{"formula": "S-on-O substitution near the interface between an amorphous HfO2 overlayer and a WS2 monolayer", "case": "0.7 Å into the amorphous HfO2 from interface 1, at a site bonded to 2 Hf", "xc": "HISS", "remark": "one site in one model; shallow levels aren't counted", "stable defect charge at EF = EV of 1L-WS2 [e]": 2, "most stable charge state for EF at the CBM of single-layer WS2 [e]": 0.00}